Calculated properties

At the transition-state theory on HSE06-D3(BJ)//r²SCAN+rVV10 level, the reaction O-GaCl2* + H2O → O-GaCl(OH)* + HCl (co-reactant's ligand exchange; following O-H* + GaCl3 → O-GaCl2* + HCl; the grafted Ga is bonded to one O and one OH of the surface) on OH-terminated α-cristobalite SiO₂(101) with 4.9 OH nm⁻² as single silanols (1.63 nm² cell) (remark: r2SCAN+rVV10 missed its lab check on barriers; a higher saddle may lie on the way) shows a log10 of the rate constant (s⁻¹) for reaction from the adsorbed state at 400 °C of 2.1.